Calculations on gaseous BaF2 (name: barium difluoride) with ωB97X-D3(BJ) yield a ZPE correction of 0.060 eV.
With ωB97X-D3(BJ), we obtain for gaseous Ti(C5Me5)(OMe)2⁺ (singlet, cation of: dimethoxo(pentamethylcyclopentadienyl)titanium) a ZPE correction of 8.419 eV.